Simulation summary

According to r2SCAN+rVV10, GdBr2Cl (C2/m) has a total magnetic moment per atom of 0.00 μ_B/atom. At the DFT (r2SCAN) level, a (100)-oriented AuCd-type IrMo surface (IrMo-terminated, with IrMo beneath) shows a surface energy γ of 2.68 J/m². At the r2SCAN+rVV10 with HSE06 band edges level, the H_i defect in rock-salt barium selenide (Fm-3m) (defect formation energy minimized over growth conditions) shows a formation energy in the +1 charge state with the Fermi level at the valence band maximum of 0.31 eV and a formation energy in the -1 charge state with the Fermi level at the valence band maximum of 3.62 eV. According to r2SCAN with HSE06 band edges, the La_Sr defect in TaInSr2O6 (I4/m) (defect formation energy minimized over growth conditions) (remark: further charges may be stable; The perfect crystal gains by a distortion that a defect or a carrier set off in another calculation, so it is probably unstable at 0 K, and these numbers are for the undistorted form) has a formation energy in the +1 charge state with the Fermi level at the valence band maximum of -3.31 eV and a formation energy in the -1 charge state with the Fermi level at the valence band maximum of 6.48 eV. According to r2SCAN with HSE06 band edges, the As_i defect in polar orthorhombic hafnia (Pca21) has an ε(+5/+3) − Ev of 1.88 eV, an Ec − ε(+5/+3) of 4.21 eV, an ε(+3/+1) − Ev of 2.97 eV, an Ec − ε(+3/+1) of 3.12 eV, an ε(+1/-1) − Ev of 3.60 eV and an Ec − ε(+1/-1) of 2.48 eV. According to r2SCAN+U+rVV10, a (101)-oriented CoPO3F·3H2O surface (P-1) (terminated by 2 H (out of OH2), with O, FH, O (out of OH2) and OH beneath, from the bulk band edges) has an IP of 6.24 eV. According to r2SCAN with HSE06 band edges, the H_i defect in Ba4NaSb3O12 (Im-3m) has a number of singly occupied orbitals in the +1 charge state of 0.00, a number of singly occupied orbitals in the 0 charge state of 1 and a number of singly occupied orbitals in the -1 charge state of 0.00. At the DFT (r2SCAN) level, a (100)-oriented ordered TiGe0.25Si0.75 surface (P21/m) (Ti2Si2-terminated, with GeSi beneath) shows a workfunction of 4.05 eV.